DFT results

compound, symmetry, system, functional, mobility of electrons in the cell [cm²/(V s)], mobility of holes in the cell [cm²/(V s)]
rhombohedral ordered ZnSe₀.₈S₀.₂, R3m, "light: 450, lifetime: 1, gap: G0W0, bands: semilocal", AMSET (on r2SCAN's bands), 411.0, 51.3